DFT results

| formula | symmetry | functional | remark | energy of mixing ΔE_mix (reference states: GeBi3O7 and SiBi3O7, both in space group C2221) [meV/atom] |
|---|---|---|---|---|
| SiGeBi6O14 | C2, no. 5 | PBEsol | doubtful: the cell and its end members may not have kept one structure | -1.131 |